Computed values

Formula; Space group; Theory; Result
La3Sc2Sn3; P6_3/mcm; r2SCAN; "distance between the nearest lanthanum and tin atoms 3.20 angstrom; first-neighbor distance r(Sc–Sc) 3.25 angstrom"
Ca2CuCoN2; Pmmm; r2SCAN shifted to the HSE06 gap; "index of refraction for a-polarized light (589 nm) 3.77; index of refraction along b at a wavelength of 589 nm 2.25; nc(589 nm) 2.78"